Calculated properties

- ordered Sr₀.₅Ca₀.₅RuO₃ (I4̄2m), +1.5% uniaxial strain along [100]: SevenNet-l3i5 (machine-learned potential) V/N 12.2 Å³/atom
- Sn2Ge5Si (P3m1), +1.5% uniaxial strain along [0001]: LAK V/N 27.2 Å³/atom
- HfOS (P2₁3): CHGNet 0.3.0 (machine-learned potential) V/N 15.5 Å³/atom
- ordered Mg₀.₅Zn₀.₅In₂O₄ (F4̄3m), at 6 GPa: GGA-PBE V/N 12.6 Å³/atom
- AlGa₂N₃ (P3m1), P3m1 order with 33% unlike pairs: PET-OMAD-S (machine-learned potential) V/N 11.1 Å³/atom
- In₂Ag₂Au (Aea2), at 8 GPa: GGA-PBEsol V/N 19.0 Å³/atom
- Cu₂Ir (P3̄m1), -1.5% biaxial strain in the (0001) plane: CHGNet 0.3.0 (machine-learned potential) V/N 13.0 Å³/atom
- ordered Sn₀.₅Ge₂Si₀.₅N₄ (R3m): GGA-PBE V/N 10.8 Å³/atom